Simulation summary

Formula  Space group  System  Functional  Remark  Result
bare W(110)  -  reaction MoCp2H2 → C10H11Mo* + H* (by C-H scission; MoCp2H2 = bis(cyclopentadienyl)dihydridomolybdenum) at a full inhibitor layer of acetylacetone (enol) (bound by Hacac → C5H7O2* + ½ H2; 2.7 per nm²), 1.48 nm² cell, gas at 10 Pa  transition-state theory on rev-vdW-DF2//r²SCAN+rVV10  not checked against measurements; the inhibitors move aside, over an unknown barrier; with estimated vibrations  Arrhenius Ea of the reaction from the adsorbed state at 250 °C 2.50 eV; decadic logarithm of the rate coefficient in s⁻¹ for reaction out of the adsorbed state at 250 °C -12.0; log10 kr (reverse reaction, kr in s⁻¹) at 250 °C 6.8; log10 of the probability of reaction per gas-surface collision at 250 °C -25.6
bare Ru(0001)  -  reaction AlMe3 → C3H8Al* + H* (by C-H scission; AlMe3 = trimethylaluminium) at a full inhibitor layer of acetic acid (bound by AcOH → C2H3O2* + ½ H2; 7.6 per nm²), less one molecule per cell,, 1.57 nm² cell, gas at 10 Pa  transition-state theory on rev-vdW-DF2//r²SCAN+rVV10  not checked against measurements; an unconfirmed saddle; the inhibitors move aside, over an unknown barrier; with estimated vibrations  Arrhenius Ea of the reaction from the adsorbed state at 250 °C 0.45 eV; decadic logarithm of the rate coefficient in s⁻¹ for reaction out of the adsorbed state at 250 °C 8.8; log10 kr (reverse reaction, kr in s⁻¹) at 250 °C 6.1; log10 of the probability of reaction per gas-surface collision at 250 °C -4.2
isolated slab with 6 metal-atom layers built from bulk ferroelectric Pca21 HfO2 in the (001) orientation  -  polar axis c, with 1 × (3 O replaced by 2 N) on each face per 26 Å² cell, faces named by its polarization as cut  one-shot HSE06 on r²SCAN+rVV10 orbitals and geometries  not checked against measurements; the film left that phase as it relaxed, and what it became depends on the search; rough, as the bare film leaves this phase  energy of the substituted film plus released H2O minus that of the bare film plus consumed NH3, per 3 O replaced by 2 N 5.268 eV
a-SiO2 (4.1 OH/nm²)  -  band of the bend of CH bonded to two C (the 3rd highest in wavenumber of 6 such; 2 modes per cell) at the reacting site after the step O-H* + SiPh(OMe)3 → O-SiPh(OMe)2* + MeOH, lateral cell size 1.5 nm²  GGA-PBEsol  such values missed their lab check in r2SCAN+rVV10; one small patch, and a learned potential made the glass; the product may have lower forms  intensity-weighted average harmonic wavenumber 1142 1/cm
O interstitial in amorphous InGaZnO4 (cooling rate 270 K/ps)  -  at a site where it rests at charge 0 as a peroxide ion, with O bonded to Ga at 1.84 Å, Zn at 2.01 Å, and O bonded to In at 2.13 Å  HSE06 (relaxed in HSE06)  a learned potential made the glass; not checked against measurements, and a related check on crystals missed; the RPA puts such levels lower in energy; one site in one model  trap depth Ec − Et (0/2-) 1.02 eV
amorphous InGaZnO_x (In/Ga/Zn molar ratio 2/1/1)  -  O atom (bonded to 3 In and 1 Zn; 3.33 Å from the defect) at interstitial H (charge -1; as a hydroxyl; nearest metals In at 2.6 Å, In at 2.7 Å, Zn at 2.8 Å, Ga at 2.8 Å and Zn at 3.2 Å)  LAK on r²SCAN geometries  such values missed their lab check; a learned potential made the glass; it may ionize in a larger cell; metals trap two of the electrons, and in HSE06 such forms are almost never as stable as charge +1  ¹⁷O QCC (C_Q) -2.46 MHz
orthorhombic V3B4  Immm  r²SCAN geometry, a < b < c setting  LAK + Boltzmann transport with a constant mean free path  the same calculation in r2SCAN missed its lab check  ordinary Hall effect (OHE) coefficient in a weak a-axis magnetic field at 295 K (negative for electrons) -2.22 ×10⁻¹⁰ m³/C; ordinary Hall coefficient R0 at 295 K in a weak field parallel to b (negative for electron-like carriers) -0.595 ×10⁻¹⁰ m³/C; ordinary Hall coefficient R0 in the low-field limit (T = 295 K, H ∥ c, negative for electrons) -1.44 ×10⁻¹⁰ m³/C; directionally averaged low-field Hall coefficient R0 at T = 295 K -1.42 ×10⁻¹⁰ m³/C
bare (111) slab of bixbyite-phase In2O3  -  surface O atom (bonded to H and 3 In; 0.1 Å above the adsorbate-free surface's top heavy atom) beside reacted EtSH (split into C2H5S (on In) and H (on O)), adsorbed at a surface density of 0.56 × 10¹⁴ per cm²  r²SCAN on r²SCAN+rVV10 geometries  other products may be lower  initial-state Bader charge of O (no core hole) -1.32 e; atoms-in-molecules (AIM) charge on O with the core vacancy present and its charge counted -1.00 e
4H-SiC  -  v_{Si} defect, 4H polytype, charge -1, spin 3/2, on the hexagonal site of Si, about C3v symmetry, nucleus: C with 3 Si at 1.83 Å, with the most spin, mean of 4 alike  PBEsol on HSE06 geometries  -  isotropic ¹³C hyperfine coupling constant 36.4 MHz; b(¹³C) (where A∥ = a + 2b) 15.5 MHz; Voronoi spin population of the atom 0.550 electrons
Ge DB (Si3≡Ge•) near the relaxed-Si0.75Ge0.25(001)/SiO2 interface  -  Si0.75Ge0.25 side of interface 2, d = 0.6 Å  HSE  one site in one model; one charge is only metastable; this method failed its lab check on Si and SiC  +1/0 trap level above the Si0.75Ge0.25 valence band edge -0.23 eV
gas-phase dissociation MeN=CH2⁺ → CH2NCH2 + H⁺  -  parent molecule: N-methylmethanimine  ωB97M-V//ωB97X-D3(BJ)  not checked against measurements  ΔE of dissociation at 0 K 8.18 eV
Bi on Ga's site in free-standing monolayer GaS  -  -  rev-vdW-DF2  not checked against measurements  neutral formation energy referenced to solid Bi and solid Ga 2.30 eV
free-standing wurtzite (P6_3mc) ZnO(0001) slab with 6 cation layers  -  2×2 supercell, 2 F⁻ adsorbed on the positive surface and as many H⁺ on the negative surface per 36 Å² cell  r²SCAN+rVV10  not checked against measurements  surface stress fxx (x along the 6.46 Å cell edge, tensile > 0) 1.05 N/m; surface stress perpendicular to the 6.46 Å cell edge (tensile positive) 0.94 N/m; abs. shear surface stress (along the 6.46 Å cell axis) 0.08 N/m
argutite (GeO2)  -  As_{Ge}–H_{i} center, energetically preferred configuration in each charge state  HSE  the pair may not be bound; not checked against measurements  ε(+2/0) − E_VBM at ΔV/V = -1.5% (hydrostatic) 3.168 eV; ε(+2/0) − E_VBM at ΔV/V = +1.5% (hydrostatic) 2.951 eV; thermodynamic transition level ε(+2/0) relative to the valence band maximum under -2% biaxial strain in the (001) plane 3.223 eV; thermodynamic transition level ε(+2/0) relative to the valence band maximum under +2% biaxial strain in the (001) plane 2.975 eV; (+2/0) charge transition level above the VBM at -1% strain under uniaxial stress along [100], most favorable defect orientation 3.083 eV; (+2/0) charge transition level above the VBM at +1% strain under uniaxial stress along [100], most favorable defect orientation 3.048 eV
[SiF4(OH)2]2- (solvent: water)  -  S = 0 state in an octahedral environment  ωB97M-V/SMD//B3LYP-D4 with no outer waters  -  lowest Si–F WBI 0.47; Si–F Wiberg bond index (highest value) 0.48; Wiberg bond order of the Si–hydroxide bond 0.56
tetragonal WSi2  I4/mmm  C11b-type structure, isotropic in-plane tensile strain in (100), perpendicular lattice spacing optimized  r²SCAN  -  small-strain biaxial modulus 570 GPa